Simulation summary

alpha-Al2O3 (R-3c), vacancy of Al, charge +3, spin 2, about C1 symmetry | r²SCAN on HSE06 geometries (remark: a lower, rearranged state exists; the state is in doubt; the ground state is unsure) | net spin on all the Al atoms -0.06 electrons | net spin on all the O atoms 4.06 electrons
monoclinic InGaZnO<sub>4</sub> (IGZO) (P2/m), gallium vacancy next to aluminum substituting for gallium (V<sub>Ga</sub>–Al<sub>Ga</sub>), ordered Ga/Zn rows, net charge -2, S = 1/2 spin state, roughly Cs-symmetric | r²SCAN on HSE06 geometries | net spin on all the Al atoms -0.01 electrons | net spin on all the Ga atoms 0.00 electrons | net spin on all the In atoms 0.00 electrons | net spin on all the O atoms 1.00 electrons | net spin on all the Zn atoms 0.02 electrons
wurtzite AlN (P63mc), P on N's site, charge +3, spin 1/2, about C1 symmetry | DD-PBE0 on HSE06 geometries (remark: a lower, rearranged state exists) | net spin on all the Al atoms 0.14 electrons | net spin on all the N atoms 0.33 electrons | net spin on all the P atoms 0.53 electrons
monoclinic hafnia (P2<sub>1</sub>/c), aluminum substituting for hafnium (Al<sub>Hf</sub>), Q = +1, S = 1, ~C1 | DD-PBE0 on HSE06 geometries (remark: a lower, rearranged state exists) | net spin on all the Al atoms -0.01 electrons | net spin on all the Hf atoms -0.06 electrons | net spin on all the O atoms 2.07 electrons
quartz (silicon dioxide) (P3<sub>2</sub>21), interstitial hydrogen atom next to aluminum substituting for silicon (H<sub>i</sub>–Al<sub>Si</sub>), defect charge +1, electron spin 1/2, point symmetry ~C1 | PBEsol on HSE06 geometries (remark: HSE06, which gave the structure, may spread the hole too far) | net spin on all the Al atoms -0.01 electrons | net spin on all the H atoms 0.00 electrons | net spin on all the O atoms 1.02 electrons | net spin on all the Si atoms -0.01 electrons
beta-Si3N4 (P63/m), Al on Si's site next to a vacancy of N, charge -1, spin 1/2, on the N site with 3 Si at a mean 1.73 Å, about Cs symmetry | r²SCAN on HSE06 geometries | net spin on all the Al atoms 0.09 electrons | net spin on all the N atoms 0.29 electrons | net spin on all the Si atoms 0.62 electrons
orthorhombic Si<sub>2</sub>N<sub>2</sub>O (disilicon dinitride oxide) (Cmc2<sub>1</sub>), aluminum substituting for silicon (Al<sub>Si</sub>), Q = +1, S = 1, ~C1 | HSE | net spin on all the Al atoms -0.01 electrons | net spin on all the N atoms 1.87 electrons | net spin on all the O atoms 0.15 electrons | net spin on all the Si atoms -0.01 electrons
HfZrO4 (Pc), Al on Hf's site next to a vacancy of O, polar orthorhombic phase, Hf and Zr in alternate (001) planes, charge +2, spin 1/2, on the O site with 2 Hf and 2 Zr at a mean 2.19 Å, about C1 symmetry | PBEsol on HSE06 geometries | net spin on all the Al atoms -0.01 electrons | net spin on all the Hf atoms 0.00 electrons | net spin on all the O atoms 1.02 electrons | net spin on all the Zr atoms -0.01 electrons
diamond cubic silicon, interstitial chromium atom next to aluminum at a substitutional site (Cr<sub>i</sub>–Al<sub>Si</sub>), q = +1, S = 2, approx. Cs point group | PBEsol on HSE06 geometries | net spin on all the Al atoms 0.04 electrons | net spin on all the Cr atoms 3.02 electrons | net spin on all the Si atoms 0.95 electrons
4H-silicon carbide (P6<sub>3</sub>mc), interstitial oxygen atom next to aluminum substituting for silicon (O<sub>i</sub>–Al<sub>Si</sub>), 4H host, nearly Cs-symmetric S = 1/2 center at the silicon k site, net charge 0 | DD-PBE0 on HSE06 geometries | net spin on all the Al atoms 0.02 electrons | net spin on all the C atoms 0.83 electrons | net spin on all the O atoms 0.08 electrons | net spin on all the Si atoms 0.07 electrons
anatase TiO2 (I41/amd), Al on Ti's site, charge 0, spin 1/2, about Cs symmetry | r²SCAN on HSE06 geometries (remark: a lower, rearranged state exists) | net spin on all the Al atoms -0.01 electrons | net spin on all the O atoms 1.06 electrons | net spin on all the Ti atoms -0.05 electrons